amorphous InGaZnO4 (a-InGaZnO4), Zn atom (bonded to 4 O; 3.51 Å from the defect) at interstitial H (charge +1; as a hydroxyl; nearest metals Zn at 2.4 Å, In at 2.7 Å, In at 2.9 Å, Zn at 2.9 Å and In at 2.9 Å); r2SCAN (remark: such values missed their lab check; a learned potential made the glass; includes a lasting rearrangement of the glass); ⁶⁷Zn C_Q 31.7 MHz; electric field gradient asymmetry parameter 0.34